Relaxed structures from a DFT study of Se on Si's site next to a vacancy of Si in Si (Fd-3m)

They can include metastable forms and reference structures, such as a clean host or a free molecule. Learned potentials proposed many of the starting structures, and made any amorphous part.

A periodic cell (SeSi254, charge -1, net moment 1 μB), relaxed in HSE06:
255
Lattice="-10.8781 10.8781 10.8781 10.8781 -10.8781 10.8781 10.8781 10.8781 -10.8781" pbc="T T T"
Se 12.264 9.489 -6.77
Si 9.492 12.253 -6.827
Si 9.545 6.785 -6.745
Si 8.153 8.157 -5.438
Si 5.433 10.88 -5.435
Si 10.823 10.912 -5.435
Si 8.149 13.602 -5.433
Si 10.935 5.486 -5.344
Si 12.416 6.957 -4.244
Si 9.52 4.089 -4.089
Si 14.949 4.117 -4.066
Si 6.798 6.793 -4.073
Si 4.076 9.522 -4.07
Si 9.546 9.464 -4.066
Si 6.799 12.232 -4.073
Si 4.081 14.958 -4.074
Si 13.535 5.488 -2.769
Si 10.938 8.063 -2.771
Si 5.439 2.714 -2.716
Si 10.874 2.731 -2.719
Si 16.307 2.735 -2.728
Si 2.722 5.439 -2.72
Si 8.161 5.433 -2.714
Si 5.44 8.159 -2.717
Si 2.722 10.893 -2.704
Si 8.178 10.868 -2.733
Si 5.441 13.6 -2.71
Si 2.72 16.319 -2.711
Si 9.521 1.363 -1.362
Si 14.954 1.369 -1.365
Si 6.797 4.078 -1.359
Si 12.248 4.095 -1.376
Si 4.08 6.799 -1.355
Si 9.521 6.809 -1.372
Si 14.949 6.786 -1.399
Si 1.36 9.524 -1.354
Si 6.806 9.518 -1.361
Si 12.241 9.486 -1.417
Si 9.525 12.226 -1.36
Si 1.362 20.391 -1.36
Si 4.076 12.261 -1.334
Si 1.363 14.969 -1.337
Si 5.43 -0.005 0.021
Si 2.725 2.724 -0.004
Si 8.158 2.718 0.001
Si 13.588 2.726 -0.006
Si 0.005 5.445 0.002
Si 5.439 5.436 0.005
Si 10.874 5.438 -0.012
Si 2.722 8.163 0.004
Si 8.159 8.151 -0.001
Si 13.601 8.151 -0.029
Si 0.002 10.888 0.007
Si 5.446 10.886 0.001
Si 10.9 10.853 -0.03
Si 2.729 13.638 0.045
Si 0.012 16.336 0.036
Si 20.37 -1.332 1.345
Si 1.332 1.379 1.341
Si 14.954 4.085 1.349
Si 12.238 6.802 1.344
Si 9.522 9.519 1.347
Si 6.806 1.354 1.365
Si 12.242 1.361 1.358
Si 17.661 1.369 1.351
Si 4.08 4.075 1.368
Si 9.521 4.082 1.357
Si 1.363 6.801 1.365
Si 6.796 6.8 1.364
Si 4.082 9.525 1.363
Si 1.359 12.254 1.372
Si 6.793 12.252 1.367
Si -1.353 14.958 1.371
Si 4.055 15.032 1.438
Si 1.404 17.683 1.412
Si 2.725 0.044 2.675
Si 8.177 -0.001 2.72
Si 13.595 -0.002 2.721
Si 19.005 0.005 2.715
Si -0.007 2.738 2.717
Si 5.43 2.698 2.724
Si 10.882 2.723 2.718
Si 16.306 2.727 2.717
Si 2.722 5.44 2.724
Si 8.153 5.431 2.719
Si 13.596 5.446 2.711
Si -0.002 8.163 2.719
Si 5.437 8.159 2.724
Si 10.878 8.156 2.71
Si -2.717 10.885 2.716
Si 2.722 10.889 2.724
Si 8.162 10.882 2.712
Si 0.022 13.626 2.744
Si 5.433 13.622 2.73
Si -2.701 16.33 2.729
Si -0.056 19.033 2.686
Si 5.421 -2.754 2.798
Si 2.782 16.454 2.888
Si 9.518 -4.078 4.08
Si 12.238 -1.362 4.081
Si 17.666 -1.365 4.084
Si 6.814 -1.349 4.069
Si 4.093 1.326 4.116
Si 9.528 1.365 4.08
Si 14.954 1.362 4.08
Si 1.362 4.079 4.084
Si 6.795 4.067 4.083
Si 12.242 4.085 4.076
Si -1.361 6.8 4.079
Si 4.081 6.799 4.086
Si 9.517 6.796 4.075
Si 1.358 9.524 4.08
Si 6.801 9.523 4.077
Si -1.356 12.25 4.078
Si 4.075 12.255 4.086
Si -4.072 14.958 4.079
Si 1.362 15.013 4.111
Si 3.997 -3.808 4.373
Si 5.406 -5.38 5.442
Si 8.156 -2.722 5.441
Si 13.599 -2.721 5.441
Si 10.881 0.002 5.445
Si 2.721 2.709 5.436
Si 8.158 2.71 5.444
Si 13.597 2.724 5.442
Si -5.441 5.442 5.441
Si -0.002 5.439 5.441
Si 5.44 5.433 5.443
Si 10.878 5.439 5.439
Si -2.72 8.161 5.44
Si 2.717 8.161 5.44
Si 8.158 8.157 5.436
Si 13.595 8.157 5.436
Si -0.001 10.887 5.442
Si 5.439 10.886 5.434
Si -2.72 13.597 5.447
Si 2.723 13.626 5.447
Si -5.438 16.314 5.438
Si 5.423 -0.076 5.474
Si 4 -1.651 6.526
Si 6.813 -4.093 6.813
Si 12.238 -4.08 6.8
Si 9.518 -1.361 6.798
Si 1.404 1.307 6.792
Si 6.788 1.339 6.782
Si 12.239 1.367 6.808
Si -1.352 4.068 6.802
Si 4.083 4.067 6.801
Si 9.52 4.077 6.8
Si -4.075 6.796 6.802
Si 1.361 6.798 6.801
Si 6.803 6.796 6.802
Si 12.239 6.797 6.8
Si -6.798 9.511 6.798
Si -1.361 9.522 6.801
Si 4.08 9.524 6.796
Si 9.518 9.518 6.797
Si -4.083 12.233 6.797
Si 6.793 12.249 6.797
Si 1.36 12.253 6.796
Si -6.798 14.953 6.799
Si 2.784 -0.168 8.021
Si 5.407 -2.721 8.099
Si 0.012 2.683 8.14
Si 8.174 -5.443 8.162
Si 10.881 -2.715 8.16
Si 8.151 -0.004 8.156
Si 5.437 2.692 8.153
Si 10.879 2.728 8.173
Si -2.717 5.432 8.165
Si 2.72 5.43 8.156
Si 8.161 5.433 8.165
Si -5.438 8.155 8.165
Si -0.001 8.158 8.159
Si 5.437 8.157 8.155
Si 10.877 8.156 8.159
Si -8.156 10.873 8.158
Si -2.725 10.878 8.166
Si 2.718 10.886 8.152
Si 8.152 10.881 8.15
Si 4.055 1.282 9.443
Si 6.797 -6.795 9.514
Si 12.237 -6.797 9.517
Si 9.523 -4.077 9.521
Si 6.774 -1.379 9.485
Si 9.514 1.357 9.518
Si -4.084 4.083 9.533
Si 1.363 4.057 9.507
Si 6.794 4.065 9.514
Si -6.795 6.796 9.53
Si -1.359 6.798 9.521
Si 4.081 6.793 9.517
Si 9.526 6.796 9.529
Si -4.083 9.514 9.531
Si 1.364 9.521 9.513
Si 6.794 9.522 9.515
Si -6.798 12.23 9.523
Si 2.729 2.674 10.837
Si 8.153 -8.154 10.874
Si 5.429 -5.431 10.862
Si 8.148 -2.715 10.863
Si 5.434 -0.01 10.853
Si -2.716 2.716 10.877
Si 8.162 2.721 10.882
Si -5.442 5.444 10.906
Si 0.001 5.425 10.87
Si 5.441 5.43 10.876
Si -8.157 8.161 10.888
Si -2.721 8.153 10.889
Si 2.718 8.155 10.873
Si 8.149 8.152 10.874
Si 0.004 10.879 10.874
Si 5.428 10.881 10.871
Si 10.871 10.88 10.86
Si 9.51 -6.789 12.231
Si 6.793 -4.078 12.226
Si 4.074 -1.367 12.22
Si 9.513 -1.359 12.231
Si 1.359 1.347 12.221
Si 6.793 1.352 12.224
Si -1.364 4.08 12.241
Si 4.076 4.053 12.214
Si 1.361 6.79 12.231
Si 6.799 6.792 12.244
Si -1.35 9.518 12.233
Si 4.076 9.517 12.236
Si -4.092 6.816 12.26
Si -6.785 9.482 12.272
Si 8.152 -5.431 13.594
Si 5.438 -2.715 13.59
Si 2.722 -0.005 13.587
Si 0.002 2.712 13.587
Si 5.445 2.718 13.59
Si -2.727 5.442 13.602
Si 2.722 5.423 13.583
Si 0.003 8.152 13.596
Si 5.433 8.155 13.595
Si 6.794 -6.796 14.954
Si 4.08 -4.077 14.952
Si 1.358 -1.36 14.951
Si 6.801 -1.358 14.952
Si -1.365 1.367 14.957
Si 4.082 1.356 14.951
Si -4.105 4.113 14.977
Si 1.36 4.073 14.951
Si 4.076 6.789 14.953
Si -0.002 0.001 16.312
Si 5.437 -0.005 16.316
Si -2.73 2.734 16.312
Si 2.722 2.716 16.312
Si 0.003 5.437 16.312
Si 1.363 1.354 17.674
Si -1.355 4.076 17.674
Si 0.005 2.718 19.031
Si -1.368 1.366 20.387

A periodic cell (SeSi254, charge +1, net moment 1 μB), relaxed in DD-r2SCAN (8.5% exact exchange):
255
Lattice="-10.8755 10.8755 10.8755 10.8755 -10.8755 10.8755 10.8755 10.8755 -10.8755" pbc="T T T"
Si 9.539 9.536 -9.516
Si 8.16 10.868 -8.155
Si 9.488 6.77 -6.754
Si 6.793 9.519 -6.795
Si 13.585 8.097 -5.352
Si 8.131 8.152 -5.424
Si 5.436 10.879 -5.433
Si 10.815 10.868 -5.352
Si 14.954 4.088 -4.082
Si 6.782 6.79 -4.068
Si 6.806 12.237 -4.082
Si 4.08 14.964 -4.072
Si 12.194 6.766 -4.029
Si 9.484 9.476 -4.029
Si 16.322 2.724 -2.718
Si 2.721 5.426 -2.715
Si 8.156 5.438 -2.716
Si 13.602 5.425 -2.697
Si 10.865 8.147 -2.673
Si 5.428 8.158 -2.714
Si 2.716 10.877 -2.717
Si 8.143 10.884 -2.697
Si 5.442 13.604 -2.718
Si 2.716 16.333 -2.711
Si 14.956 1.362 -1.363
Si 1.371 4.052 -1.351
Si 6.797 4.079 -1.366
Si 4.073 6.795 -1.359
Si 4.08 12.238 -1.363
Si 1.362 14.966 -1.353
Si 12.231 4.069 -1.348
Si 9.503 6.785 -1.335
Si 6.786 9.513 -1.348
Si 12.233 9.515 -1.334
Si 5.399 0.048 -0.014
Si 16.318 0.003 -0.001
Si 2.766 2.681 -0.014
Si 8.158 2.723 -0.006
Si 13.597 2.711 0.006
Si 0.018 5.409 0.007
Si 5.44 5.44 -0.006
Si 10.876 5.431 0.013
Si 2.713 8.153 0
Si 8.148 8.158 0.013
Si 0.003 10.873 0.003
Si 5.429 10.88 0.006
Si 2.721 13.6 -0.001
Si -0.004 16.33 0.006
Si 3.807 -1.037 1.339
Si 1.681 1.089 1.339
Si 6.793 1.371 1.348
Si 4.089 4.075 1.348
Si 9.504 -1.354 1.362
Si 14.952 -1.351 1.359
Si 12.232 1.353 1.361
Si 17.681 1.358 1.359
Si -1.251 3.971 1.374
Si 9.513 4.074 1.365
Si 14.96 4.072 1.361
Si 1.364 6.786 1.362
Si 6.792 6.795 1.365
Si 12.236 6.793 1.367
Si -1.356 9.509 1.358
Si 4.07 9.514 1.361
Si 9.511 9.518 1.367
Si 1.366 12.235 1.358
Si 6.79 12.242 1.361
Si -1.353 14.957 1.362
Si 4.076 14.964 1.359
Si 1.379 17.697 1.36
Si 10.866 -2.714 2.719
Si 16.311 -2.712 2.716
Si 5.256 -2.516 2.691
Si 8.143 0.01 2.715
Si 13.593 0.001 2.726
Si 0.202 2.538 2.691
Si 5.448 2.731 2.711
Si 10.872 2.711 2.72
Si 16.321 2.714 2.722
Si -2.651 5.372 2.716
Si 2.728 5.425 2.715
Si 8.158 5.44 2.721
Si 13.599 5.43 2.72
Si 0.003 8.148 2.719
Si 5.429 8.154 2.72
Si 10.875 8.158 2.72
Si -2.714 10.87 2.716
Si 2.718 10.875 2.726
Si 8.148 10.881 2.72
Si 0.006 13.593 2.715
Si 5.432 13.603 2.722
Si 2.711 16.318 2.72
Si -0.061 18.972 2.723
Si 4.049 -4.029 4.049
Si -1.311 1.332 4.049
Si 9.5 -4.067 4.078
Si 14.949 -4.07 4.072
Se 1.365 -1.353 4.094
Si 12.23 -1.36 4.083
Si 6.763 -1.336 4.068
Si 4.119 1.401 4.091
Si 9.51 1.357 4.081
Si 14.954 1.364 4.083
Si 1.382 4.045 4.068
Si -4.054 4.061 4.077
Si 6.802 4.084 4.085
Si 12.234 4.07 4.074
Si -1.349 6.782 4.078
Si 4.075 6.792 4.081
Si 9.516 6.798 4.077
Si -4.071 9.507 4.074
Si 1.358 9.512 4.083
Si 6.788 9.516 4.074
Si -1.352 12.231 4.072
Si 4.081 12.236 4.083
Si 1.361 14.95 4.081
Si 5.418 -5.402 5.431
Si 10.865 -5.433 5.435
Si 8.133 -2.707 5.425
Si 13.591 -2.72 5.442
Si 5.431 0.019 5.44
Si 10.87 0.001 5.443
Si -2.684 2.7 5.431
Si 2.736 2.714 5.44
Si 8.152 2.716 5.442
Si 13.594 2.724 5.445
Si -5.424 5.429 5.437
Si 0.011 5.416 5.425
Si 5.434 5.434 5.442
Si 10.873 5.428 5.428
Si -2.715 8.147 5.435
Si 2.718 8.153 5.443
Si 8.146 8.155 5.428
Si -0.003 10.873 5.442
Si 5.442 10.876 5.445
Si -2.712 13.59 5.425
Si 2.722 13.594 5.442
Si -0.005 16.288 5.452
Si 9.516 -6.797 6.799
Si 6.795 -4.071 6.796
Si 12.231 -4.085 6.801
Si 9.505 -1.361 6.796
Si 14.95 -1.358 6.799
Si 4.069 -1.335 6.805
Si 1.383 1.351 6.805
Si 6.797 1.364 6.815
Si 12.232 1.363 6.802
Si -1.353 4.077 6.796
Si 4.082 4.079 6.815
Si 9.515 4.077 6.798
Si -4.079 6.798 6.799
Si 1.357 6.787 6.796
Si 6.795 6.797 6.798
Si 12.235 6.787 6.777
Si -1.367 9.513 6.801
Si 4.081 9.515 6.802
Si 9.505 9.517 6.777
Si -4.069 12.232 6.776
Si 1.36 12.232 6.798
Si 6.806 12.238 6.804
Si -1.368 14.939 6.808
Si 10.859 8.141 8.114
Si -5.416 13.617 8.107
Si 8.157 -5.439 8.157
Si 5.43 -2.723 8.157
Si 10.87 -2.726 8.157
Si 2.717 -0.001 8.186
Si 8.159 -0.001 8.166
Si -0.005 2.713 8.157
Si 5.439 2.721 8.171
Si 10.875 2.726 8.164
Si -2.721 5.439 8.157
Si 2.717 5.441 8.166
Si 8.153 5.436 8.156
Si -5.445 8.165 8.154
Si -0.008 8.152 8.157
Si 5.444 8.157 8.164
Si -2.732 10.879 8.16
Si 2.72 10.874 8.158
Si 8.176 10.874 8.165
Si 0.001 13.586 8.161
Si -6.768 12.266 9.446
Si 9.55 -9.527 9.532
Si 6.815 -6.805 9.524
Si 4.084 -4.082 9.528
Si 9.524 -4.096 9.524
Si 6.797 -1.364 9.519
Si 12.231 -1.362 9.513
Si -1.364 1.366 9.528
Si 4.082 1.364 9.533
Si 9.521 1.361 9.522
Si -4.087 4.097 9.524
Si 1.354 4.079 9.519
Si 6.8 4.082 9.525
Si -6.809 6.833 9.532
Si -1.378 6.806 9.523
Si 4.079 6.803 9.523
Si 9.517 6.799 9.507
Si -4.106 9.528 9.525
Si 1.356 9.513 9.513
Si 6.809 9.52 9.522
Si 12.213 9.495 9.453
Si -1.363 12.231 9.517
Si 8.187 -8.173 10.883
Si 5.452 -5.449 10.881
Si 2.724 -2.725 10.889
Si 8.163 -2.733 10.875
Si -0.007 0.007 10.889
Si 5.442 -0.004 10.883
Si -2.731 2.734 10.881
Si 2.714 2.724 10.883
Si 8.161 2.721 10.879
Si -0.015 5.445 10.875
Si 5.439 5.443 10.879
Si -5.455 5.469 10.883
Si -8.179 8.23 10.877
Si -2.748 8.175 10.883
Si 2.716 8.161 10.878
Si 8.172 8.154 10.881
Si -10.803 10.854 10.877
Si -0.005 10.87 10.875
Si 6.839 -4.121 12.24
Si 4.091 -1.37 12.243
Si 1.348 1.374 12.243
Si 6.802 1.36 12.238
Si -1.403 4.121 12.24
Si 4.077 4.085 12.238
Si 1.352 6.802 12.233
Si 6.8 6.804 12.238
Si -4.187 6.906 12.249
Si 5.464 -2.745 13.592
Si 2.719 0.001 13.593
Si -0.028 2.746 13.592
Si 5.437 2.719 13.591
Si 2.713 5.444 13.592
Si 8.15 5.432 13.59
Si -2.786 5.507 13.592
Si 1.359 -1.358 14.95
Si 4.078 1.36 14.949
Si 1.35 4.087 14.949
Si 4.09 -4.09 14.95
Si -1.372 1.372 14.95
Si -4.097 4.103 14.952
Si 6.794 4.076 14.954
Si 2.723 -2.725 16.301
Si -0.007 0.005 16.302
Si 5.44 -0.005 16.301
Si -2.729 2.734 16.312
Si 2.713 2.723 16.301
Si 5.432 5.446 16.301
Si 4.078 -1.36 17.658
Si 1.357 1.36 17.658
Si 4.074 4.088 17.651
Si 2.721 0.003 19.011
Si 0.007 2.713 19.03

A periodic cell (SeSi254, net moment 2 μB), relaxed in DD-r2SCAN (8.5% exact exchange):
255
Lattice="-10.8755 10.8755 10.8755 10.8755 -10.8755 10.8755 10.8755 10.8755 -10.8755" pbc="T T T"
Si 9.541 9.549 -9.514
Si 8.153 10.874 -8.155
Si 9.489 6.77 -6.765
Si 13.595 8.101 -5.382
Si 8.13 8.15 -5.431
Si 10.819 10.877 -5.382
Si 14.956 4.081 -4.082
Si 6.783 6.789 -4.07
Si 12.202 6.771 -4.051
Si 9.489 9.484 -4.051
Si 6.799 12.238 -4.082
Si 4.077 14.963 -4.071
Si 16.318 2.721 -2.719
Si 2.716 5.434 -2.715
Si 8.153 5.435 -2.715
Si 13.601 5.429 -2.71
Si 5.43 8.159 -2.716
Si 10.869 8.15 -2.693
Si 8.147 10.882 -2.71
Si 5.439 13.6 -2.719
Si 2.722 16.331 -2.705
Si 4.087 1.369 -1.358
Si 9.515 1.357 -1.359
Si 14.956 1.36 -1.361
Si 6.795 4.077 -1.358
Si 12.232 4.073 -1.354
Si 4.075 6.797 -1.359
Si 6.792 9.514 -1.354
Si 4.079 12.237 -1.361
Si 1.361 14.966 -1.354
Si 1.37 4.067 -1.348
Si 9.507 6.789 -1.345
Si 0.078 0.033 0.05
Si 5.419 0.003 0.019
Si 10.874 -0.003 0.001
Si 16.316 0 0
Si 2.722 2.701 0.019
Si 8.16 2.72 -0.001
Si 13.597 2.716 0.003
Si 0.004 5.428 0.003
Si 5.439 5.442 -0.001
Si 10.877 5.435 0.008
Si 2.715 8.156 0.001
Si 8.154 8.159 0.008
Si 5.434 10.879 0.003
Si 2.718 13.598 0
Si 0.003 16.332 0.011
Si 9.511 -1.358 1.361
Si 3.988 -1.184 1.45
Si 1.534 1.27 1.449
Si 6.795 1.369 1.35
Si 12.233 1.359 1.36
Si 17.676 1.363 1.356
Si -1.331 4.051 1.37
Si 4.087 4.077 1.35
Si 9.515 4.078 1.363
Si 14.956 4.08 1.359
Si 1.36 6.792 1.361
Si 6.796 6.797 1.363
Si 12.237 6.798 1.363
Si 4.077 9.514 1.36
Si 9.516 9.518 1.363
Si 1.359 12.233 1.355
Si 6.799 12.237 1.359
Si -1.356 14.956 1.357
Si 4.081 14.957 1.356
Si 1.391 17.698 1.362
Si 5.387 -2.641 2.686
Si 8.147 0.005 2.714
Si 13.593 0 2.719
Si 0.078 2.669 2.686
Si 5.419 2.701 2.716
Si 10.874 2.718 2.722
Si 16.316 2.72 2.719
Si -2.702 5.424 2.715
Si 2.723 5.429 2.714
Si 8.153 5.434 2.721
Si 13.597 5.437 2.721
Si -0.001 8.154 2.716
Si 5.436 8.156 2.722
Si 10.876 8.157 2.722
Si 2.718 10.875 2.719
Si 8.156 10.878 2.721
Si -0.001 13.591 2.716
Si 5.438 13.598 2.719
Si 2.717 16.311 2.721
Si -0.056 18.976 2.718
Si 3.988 1.27 3.903
Si -1.335 1.358 4.046
Si 9.513 -4.076 4.079
Si 14.95 -4.077 4.076
Si 6.784 -1.355 4.074
Si 12.232 -1.359 4.078
Si 17.665 -1.358 4.077
Se 1.374 -1.344 4.064
Si 9.511 1.358 4.077
Si 14.952 1.364 4.078
Si -4.067 4.073 4.077
Si 1.364 4.065 4.074
Si 6.785 4.067 4.068
Si 12.234 4.079 4.08
Si -1.358 6.794 4.079
Si 4.076 6.792 4.077
Si 9.514 6.796 4.079
Si -4.078 9.515 4.079
Si 1.359 9.514 4.078
Si 6.798 9.515 4.08
Si -1.359 12.232 4.076
Si 4.082 12.233 4.078
Si 1.361 14.946 4.077
Si 5.427 -5.419 5.435
Si 10.873 -5.437 5.439
Si 8.151 -2.71 5.429
Si 13.591 -2.718 5.437
Si 5.387 0.034 5.36
Si 10.873 0.003 5.438
Si 16.309 0.004 5.438
Si -2.7 2.708 5.435
Si 2.752 2.669 5.36
Si 8.146 2.717 5.433
Si 13.594 2.725 5.443
Si -5.43 5.434 5.44
Si 0.008 5.433 5.429
Si 5.435 5.428 5.433
Si 10.874 5.439 5.44
Si -2.719 8.155 5.439
Si 2.721 8.154 5.438
Si 8.157 8.156 5.44
Si -5.439 10.873 5.439
Si 0 10.873 5.437
Si 5.443 10.876 5.443
Si -2.722 13.587 5.436
Si 2.722 13.591 5.438
Si -0.007 16.288 5.444
Si 9.519 -6.799 6.803
Si 14.95 -6.798 6.798
Si 6.799 -4.073 6.792
Si 12.234 -4.08 6.799
Si 9.513 -1.359 6.796
Si 14.95 -1.357 6.797
Si 4.076 -1.327 6.772
Si 6.769 1.349 6.768
Si 1.391 1.358 6.772
Si 12.233 1.365 6.8
Si -1.355 4.081 6.792
Si 4.067 4.051 6.768
Si 9.51 4.076 6.794
Si -4.081 6.8 6.803
Si 1.359 6.794 6.796
Si 6.794 6.792 6.794
Si 12.234 6.799 6.8
Si -6.799 9.518 6.802
Si -1.361 9.516 6.799
Si 4.083 9.514 6.8
Si 9.517 9.516 6.8
Si -4.08 12.232 6.798
Si 1.361 12.232 6.797
Si 6.805 12.235 6.804
Si -1.369 14.94 6.806
Si 5.427 -2.716 8.138
Si 8.143 0.004 8.14
Si 0.003 2.708 8.138
Si 5.435 2.716 8.142
Si 2.722 5.424 8.14
Si 10.88 -8.159 8.167
Si 8.156 -5.437 8.156
Si 10.873 -2.72 8.156
Si 2.717 -0.001 8.16
Si 13.591 0.003 8.157
Si 10.873 2.727 8.16
Si -2.718 5.438 8.156
Si 8.157 5.439 8.157
Si -5.441 8.162 8.167
Si -0.002 8.155 8.156
Si 5.445 8.154 8.16
Si 10.884 8.165 8.162
Si -8.153 10.88 8.165
Si -2.723 10.873 8.16
Si 2.721 10.873 8.157
Si 8.173 10.88 8.17
Si -5.437 13.596 8.152
Si 0.002 13.587 8.159
Si 9.545 -9.527 9.544
Si 6.805 -6.8 9.519
Si 4.08 -4.074 9.514
Si 9.519 -4.084 9.519
Si 1.361 -1.358 9.524
Si 6.791 -1.357 9.505
Si 12.233 -1.36 9.515
Si -1.356 1.362 9.514
Si 4.081 1.363 9.513
Si 9.509 1.359 9.507
Si -4.081 4.086 9.519
Si 1.361 4.073 9.505
Si 6.794 4.076 9.508
Si -6.808 6.827 9.544
Si -1.365 6.8 9.519
Si 4.077 6.79 9.507
Si 9.521 6.803 9.514
Si -9.512 9.521 9.529
Si -4.09 9.527 9.528
Si 1.358 9.515 9.515
Si 6.808 9.518 9.522
Si 8.171 -8.159 10.878
Si 5.443 -5.438 10.874
Si 2.722 -2.719 10.879
Si 8.153 -2.721 10.868
Si -0.001 0.004 10.879
Si 5.438 0 10.872
Si 10.87 0 10.87
Si -2.719 2.724 10.874
Si 2.718 2.72 10.872
Si 8.156 2.721 10.87
Si -0.003 5.434 10.868
Si 5.439 5.438 10.87
Si -5.441 5.453 10.878
Si -8.124 8.235 10.926
Si -2.729 8.162 10.878
Si 2.719 8.152 10.87
Si 8.175 8.16 10.886
Si 6.805 -4.085 12.236
Si 4.082 -1.359 12.237
Si 9.513 -1.361 12.23
Si 1.359 1.364 12.237
Si 6.799 1.36 12.233
Si -1.367 4.087 12.236
Si 4.079 4.08 12.233
Si -4.106 6.827 12.246
Si 1.357 6.795 12.23
Si 6.799 6.802 12.233
Si 4.076 9.516 12.231
Si 5.443 -2.724 13.594
Si 2.718 0 13.595
Si 8.156 -0.002 13.592
Si -0.005 2.725 13.594
Si 5.434 2.716 13.592
Si 2.716 5.437 13.592
Si 8.147 5.429 13.588
Si -2.733 5.455 13.591
Si -0.003 8.156 13.592
Si 5.434 8.156 13.591
Si -6.8 6.822 14.922
Si 4.083 -4.081 14.956
Si 1.359 -1.359 14.957
Si -1.362 1.364 14.956
Si 4.077 1.359 14.956
Si -4.085 4.09 14.952
Si 1.358 4.079 14.955
Si 6.792 4.073 14.956
Si 2.721 -2.719 16.316
Si -0.001 0.003 16.316
Si -2.723 2.727 16.316
Si 2.715 2.718 16.314
Si 5.43 5.435 16.311
Si 1.36 1.358 17.678
